First-principles data

Ni2MnGa (I4/mmm) by r²SCAN-L → density of states within about 0.2 eV of the Fermi level 0.391 states/eV per atom, mean Fermi velocity 5.433 10⁵ m/s, spin polarisation near the Fermi level 10.62 %, largest spin moment on one atom 3.387 μB; vs observed: Ni2MnGa (L2_1, Fm-3m): ordered moment 2.74 μB (for Mn, extrapolated to 0 K by fit, polarised neutron scattering)
URhAl (P-62m), Ag substituting for Rh (next to 6 Al and 3 U), 1 in 9 by r2SCAN meta-GGA (remark: doubtful) → substitution energy 1.98 eV
VRh3 (Pm-3m), point defect Na_V, 1 in 8 by HSE06 hybrid DFT → density of states within about 0.4 eV of the Fermi level 0.500 states/eV per atom
Nb2Co2In (P4/mbm), (100) face, 10.5 Å film by HSE06 hybrid DFT → work function 4.05 eV